{"compound": "pseudomorphic Ni on Au(110)", "method": "DFT (PBEsol)", "remark": "the same calculation in r2SCAN+rVV10 missed its lab check on wetting; includes a change of the substrate itself; a form with a torn or sheared substrate is lower", "layer 1 addition energy per atom, relative to the equilibrium bulk metal (negative: wets) [eV]": 0.77, "formation energy of the first monolayer per unit area, from the bulk metal and the bare substrate [J/m2]": 1.05, "energy released per atom on forming the first monolayer from free gas-phase atoms (positive if exothermic) [eV]": 4.69, "energy cost per atom of placing the first monolayer in the second layer, with the substrate's top layer above it [eV]": -0.15}